DFT results

| formula | method | electron barrier [eV] |
|---|---|---|
| Ru(0001) bonded to SrO(001) (rock salt structure) | r²SCAN+rVV10 with HSE06 band edges | 3.00 |